First-principles data

[HSE06 on r²SCAN geometries] SiC (P63mc), interstitial Li at the C core of the basal 30° Shockley partial, 4H polytype, Burgers vector 1/3⟨1-100⟩, line along ⟨11-20⟩, glide plane (0001), core structure: glide set, with its core atoms paired along the line, one defect per 12.3 Å of line (remark: not checked against measurements): lowest-formation-energy charge state in the dislocation core, EF at midgap = 1 e, equilibrium charge state q in the bulk for EF = E_VBM + Eg/2 = 1 e, core-site defect level (+1/-1) above bulk Ev = 1.69 eV
[HSE06 on r²SCAN geometries] GaAs (F-43m), Sn on Ga's site at the Ga core of the Lomer edge dislocation, Burgers vector 1/2⟨110⟩, line along ⟨110⟩, glide plane (001), core structure: 5/7 ring, one defect per 16.0 Å of line (remark: not checked against measurements; the crystal between the cell's cores is strongly sheared): most stable charge state at the dislocation core with the Fermi level 47% of the way up the gap = 1 e, most stable charge state in the bulk with the Fermi level 47% of the way up the gap = 1 e
[r²SCAN+rVV10 on r²SCAN geometries] added W atom in a-GeS2, EF = Eg/2 above the VBM (remark: not checked against measurements; a learned potential made the glass; no lower charge was tried; the guest binds to a flaw of the glass in some cells): charge state with the lowest formation energy = 0.00 e
[HSE06 on r²SCAN geometries] extra rhodium atom in H-free silicon oxycarbide glass containing 9% C, EF = Eg/2 above the VBM (remark: not checked against measurements; the glass is a bond-switching model): charge state with the lowest formation energy = 0.00 e